Computed values

r2SCAN meta-GGA predicts that an O atom (bonded to 3 Ga; 3.19 Å from the defect) at an O vacancy holding one H (charge -1; as H on metal; the missing O was bonded to 3 Ga; nearest metals Ga at 1.5 Å, Ga at 1.7 Å, Ga at 2.0 Å, Ga at 3.1 Å and Ga at 3.3 Å) in glassy Ga2O3 (remark: such values missed their lab check; a learned potential made the glass; metals trap two of the electrons) has a quadrupole coupling C_Q of ¹⁷O of 5.80 MHz and a field-gradient asymmetry η of 0.32.